Within ωB97M(2)//PBE0-D3(BJ), the gas-phase reaction [YH3]2 → 2 YH3 (remark: not checked against measurements) is found to have a dissociation enthalpy ΔH at 298 K of 282.4 kJ mol⁻¹.
An unsupported (100) film with a thickness of 2.31 nm, made of cubic Ir (Fm3̄m) (12 monolayers, 300 K, transport along [001]) was studied in PBEsol on rescaled r2SCAN geometries (remark: not checked against measurements), where its conductance per unit width in the ballistic limit (Fermi energy shifted by -0.2 eV) equals 48.5 G₀/nm, its conductance per unit width in the ballistic limit (Fermi energy shifted by -0.1 eV) equals 48.5 G₀/nm, its conductance per unit width in the ballistic limit (Fermi energy shifted by +0.1 eV) equals 51.9 G₀/nm and its conductance per unit width in the ballistic limit (Fermi energy shifted by +0.2 eV) equals 52.3 G₀/nm.
Within rev-vdW-DF2, the reaction HCl* → Cl* + H* on Rh(111) precovered with 6.0 N per nm² (1.01 nm² cell) (remark: not checked against measurements; the layer rearranges into a lower form than its reference; the layer has a lower arrangement that the search missed) is found to have a surface reaction energy ΔE, each adsorbate in its own cell of -0.62 eV.
Within LAK + Landauer transport, the Σ29 (520)[001] symmetric tilt grain boundary in bcc W (remark: the same calculation in r2SCAN missed its lab check) is found to have a resistance-area product of 1.72 fΩ m², an average reflection probability R of 56.6 % and a Landauer conductance divided by cross-sectional area of 0.3296 ×10¹⁵ S/m².
the gas-phase ion-pair dissociation e⁻ + RhF₃ → RhF₂⁺ + F⁻ + e⁻ was studied in B2GP-PLYP-D3(BJ)//ωB97X-D3(BJ) (remark: not checked against measurements), where its thermodynamic threshold energy at 0 K equals 9.87 eV.
Within r2SCAN, an In atom (bonded to 6 O; to 5 O without the defect; 3.41 Å from the defect) at interstitial H (charge +1; as a hydroxyl; nearest metals Ga at 2.3 Å, Ga at 2.5 Å, Zn at 2.7 Å, Ga at 3.3 Å and In at 3.3 Å) in amorphous phase of In-Ga-Zn-O with 2:1:2 cation stoichiometry (remark: such values missed their lab check, which had only other elements; a learned potential made the glass; includes a lasting rearrangement of the glass) is found to have a ¹¹⁵In NMR quadrupolar coupling parameter C_Q of -243 MHz and an electric field gradient asymmetry parameter of 0.79.
Within r2SCAN+rVV10, the band of the bend of OH bonded to Hf and Zn (the lower in wavenumber of 2 such; one mode per cell) at the reacting site after the step O-H* + ZnEt2 → O-ZnEt* + C2H6 on hydroxyl-terminated monoclinic HfO₂(1̄11) with 2.3 terminal and 2.3 bridged OH per nm² (supercell cross-section 1.3 nm²) (remark: the product may have lower forms) is found to have a contribution of the assigned motion to the band of 75 %.
A Zn atom (bonded to 4 O; 3.92 Å from the defect) at interstitial H (charge -1; as H on metal; nearest metals In at 1.8 Å, In at 2.1 Å, Ga at 2.9 Å, In at 3.6 Å and In at 3.7 Å) in amorphous phase of In-Ga-Zn-O with 10:1:1 cation stoichiometry was studied in r2SCAN (remark: such values missed their lab check; a learned potential made the glass; usually not the lowest form at this charge), where its C_Q (e²qQ/h) of ⁶⁷Zn equals -18.3 MHz and its electric field gradient asymmetry parameter equals 0.84.